Simulation summary

| crystal | case | theory | remark | result |
|---|---|---|---|---|
| non-crystalline SiO2 bearing 4.1 fluorine atoms per nm² | etch step (*O)SiF3 + CHF3(g) → *OCHF2 + SiF4(g) (CHF3 breaking the last Si-O back bond; once the site has reacted with 1 HF), Si center with bond distances of 1.56, 1.57 and 1.57 Å to F and 1.61 Å to O before reaction, 1.61 Å bond cleaved, 1.45 nm² simulation cell | transition-state theory on HSE06-D3(BJ)//r²SCAN+rVV10 with a ωB97M-V cluster correction | r2SCAN+rVV10 missed its lab check on barriers; one patch of a glass that a learned potential made; one site of one small amorphous model; the surface is metastable, as it has a lower form | log10 of the rate of crossing the barrier in s⁻¹ (from the gas at 1 Torr, per free site, 25 °C) -40.2; log10 of the rate of crossing the barrier in s⁻¹ (from the gas at 1 Torr, per free site, 250 °C) -22.6; log10 of the rate of crossing the barrier in s⁻¹ (from the gas at 1 Torr, per free site, 600 °C) -13.1; log10 of the rate constant of crossing the barrier in s⁻¹ (from the adsorbed state, 25 °C) -31.0; log10 of the rate constant of crossing the barrier in s⁻¹ (from the adsorbed state, 250 °C) -12.6 |
| gas-phase dissociative electron attachment e⁻ + GaMe2(hfac) → GaMe(hfac) + CH3⁻ | hfac: hexafluoroacetylacetonato | PBE0-D3(BJ)//ωB97X-D3(BJ) | not checked against measurements | thermochemical threshold energy at 0 K 2.93 eV |